Simulation summary

Q: What does HSE06 give for Sc4TiNbIn6 (space group I4/mmm) (remark: doubtful)?
A: The magnetization M is 0.15 μB per atom.

Task: estimate the HSE06 result for MgCdPd3Si (space group R3m) (+1.6% uniaxial strain along [1-100], other dimensions held).
Answer: average DOS within approximately ±0.2 eV of the Fermi level 0.155 states/eV per atom, E(ε) − E(0) 2.469 meV atom⁻¹ and uniaxial stress (tension positive) 3.001 GPa